Calculated properties

Formula; System; Functional; Remark; Change in adsorption energy from the clean surface (positive if weaker) [eV]
H2 adsorbed on Mo(321) already carrying 3.0 (CH3)3CN adsorbates per square nanometre; surface cell area 1.67 nm²; rev-vdW-DF2; "this method missed its lab check on clean surfaces; the layer rearranges into a higher form than its reference, and a lower one may exist; an adsorbed state may be short-lived; it may split as it lands; the layer has a lower arrangement that the search missed; the search may have missed a lower arrangement of the layer; the clean surface's cell may differ in width"; 0.25
RuCp2 adsorbed on Ru(10-15) precovered with 8.9 CO per nm²; surface cell area 1.69 nm²; r2SCAN+rVV10//rev-vdW-DF2; "the same calculation in rev-vdW-DF2 missed its lab check on clean surfaces; an adsorbate's ring lies on the surface, and has nearly left its metal; an adsorbed state may be short-lived"; 1.45